DFT results

SnPtS3Se, 2D sheet, uniaxial strain ε_xx = +3%, x ∥ shortest lattice vector by DFT (PBEsol) (remark: doubtful) => ionization potential 6.30 eV
GeBi2Se2Te2, sheet by rev-vdW-DF2 (remark: doubtful) => ionization potential 5.39 eV
GaCl3, 2D sheet by HSEsol => ionization potential 8.93 eV
MoSSe, 2D sheet by HSEsol (remark: doubtful) => ionization potential 5.79 eV